At the DFT-HSE06 level, substitutional chromium in cubic diamond (C) (charge 0, spin 1, about Td symmetry, nucleus: Cr with 12 C at 1.78 to 2.57 Å, part of the defect and with the most spin) (remark: transition-metal guests' couplings missed their lab check; the orbital term is left out, and may be large) shows a smallest-magnitude principal value of the ⁵³Cr hyperfine tensor of 7.29 MHz, an intermediate-magnitude principal value of the ⁵³Cr hyperfine tensor of 7.29 MHz, a largest-magnitude principal HFCC A$_{ii}$(⁵³Cr) of 7.29 MHz and a core contribution to the hyperfine constant A$_{iso}$(⁵³Cr) of 54.1 MHz.